Computed values

* stannic fluoride (space group I-43m), at 6 GPa: rVV10 (remark: without LO-TO splitting) maximum zone-center phonon frequency (no LO-TO splitting) 581 cm-1
* Cs2ZnF4 (space group I4/mmm): r²SCAN (remark: without LO-TO splitting) maximum zone-center phonon frequency (no LO-TO splitting) 388 cm-1
* BeGaAlSe4 (space group I-4), +1.6% (001) biaxial strain: PBEsol volume 22.3 Å³ per atom
* Zr3S4Te2 (space group P3m1): r²SCAN (remark: doubtful: it includes the strain energy of another functional's geometry) formation energy from the elements -1.55 eV/atom